Computed values

r2SCAN run on NbSnTa in I4mm, (100) surface plane, 8.8 Å film finished: mean distance to the nearest neighbour = 2.781 Å, distance between the film's outermost nuclei = 7.394 Å, shortest distance between two atoms = 2.675 Å
r2SCAN+SOC run on Sc3ZrGa12 in P4/mmm, Cd substituting for Sc (site 2 of 2), 1 in 6 (remark: doubtful) finished: density of states within about 0.4 eV of the Fermi level = 0.344 states/eV per atom